{"formula": "ordered AlSb0.75As0.25", "sg": "#215", "case": "substitutional H impurity at the Sb site (H_{Sb}), an ordered alloy", "xc": "DD-RSH-CAM", "shortest H–Al bond length, q = -2 [Å]": 1.75, "hydrogen displacement from the lattice site in the -2 charge state [Å]": 1.71}
{"formula": "amorphous In-Ga-Zn oxide (In:Ga:Zn = 1:3:6)", "case": "O atom (neighbours Ga at 1.83 Å (which has 4 O), Zn at 1.90 Å (4 O), Zn at 2.08 Å (4 O); 2.6 Å from the defect) at an O vacancy with one H 2.5 Å away (charge -1; as H on metal; the missing O was bonded to 1 Ga and 2 Zn; the metals nearest to the vacant site are Zn at 1.3 Å, Ga at 1.7 Å, Ga at 2.8 Å, Zn at 2.9 Å and Zn at 3.4 Å)", "xc": "r²SCAN ΔSCF", "remark": "not checked against measurements; a learned potential made the glass; metals trap two of the electrons, and in HSE06 such forms are almost never as stable as charge +1; without the cell's charged background, about 0.2 eV higher per unit of positive charge", "O 1s XPS binding energy shift vs. the mean over O atoms in the defect-free film [eV]": -0.52}
{"formula": "clean InSb(110)", "case": "reaction PH3(g) → PH2* + H* (dissociative adsorption; PH2 goes to the In atom and H to the Sb atom) at two bonded surface atoms (bare In and bare Sb), 1.80 nm² cell", "xc": "rev-vdW-DF2//r²SCAN+rVV10", "remark": "not checked against measurements", "adsorption energy before reaction (negative if bound) [eV]": -0.53, "reaction energy from separated reactants to product [eV]": -0.12}
{"formula": "bixbyite yttrium oxide", "case": "F-Ca pair (F_{O}–Ca_{Y}), charge +1, spin 1/2, on the Y site with 6 O at a mean 2.28 Å, about C1 symmetry, nucleus: Y with 6 O at 2.16 to 2.55 Å, 2.55 Å from the atom with the most spin", "xc": "DD-PBE0 on HSE06 geometries", "remark": "the isotropic part lacks core polarization", "A_iso(⁸⁹Y) [MHz]": 8.74, "axial component b of the ⁸⁹Y hyperfine tensor (where A∥ = a + 2b) [MHz]": -2.11}